Computed values

Q: What does r2SCAN give for tetragonal La₂MnRh₃Sn₄ (P4̄m2)?
A: The volumetric mass density is 8.31 g/cc.